crystal	space group	functional	remark	mixing energy relative to SrZn2GeSi and SrCd2GeSi in the I4mm structure [meV/atom]
Cd3Ge2Si2Sr2Zn	C2	SOGGA	doubtful: the cell and its end members may not have kept one structure	11.48